DFT results

| Compound | System | Theory | Remark | Intensity-weighted mean harmonic frequency [cm^-1] |
|---|---|---|---|---|
| α-cristobalite SiO₂(101) slab bearing 4.9 single silanols (≡Si-OH) per square nanometer of surface | band of the umbrella of CH3 bonded to N (6 modes per cell) at the reacting site after the step Ge-O-H* + Hf(NMe2)4 → Ge-O-Hf(NMe2)3* + HNMe2 (earlier: GeCl4 binds at O-H and loses Cl as HCl, then H2O replaces the grafted group's Cl with OH, releasing HCl (three times)), lateral cell size 1.6 nm² | DFT-PBEsol | such values missed their lab check in r2SCAN+rVV10; the product may have lower forms | 1384 |